{"compound": "the reaction SiHOC(CH3)(CHC(CH3)(O))* → acac* + SiH* on Co/Si-terminated CoSi(100)", "system": "acac: acetylacetonate", "method": "RPBE//rev-vdW-DF2", "remark": "the barrier may be too low, as DFT didn't follow the whole path", "activation barrier from the adsorbed reactant [eV]": 0.88}
{"compound": "gas-phase fragmentation of the Ru(CO)4(PH3)⁻ anion to Ru(CO)3(PH3)⁻ and neutral CO", "method": "ωB97M-V//ωB97X-D3(BJ)", "remark": "not checked against measurements; the ion is at best metastable", "dissociation energy at 0 K [eV]": 0.29}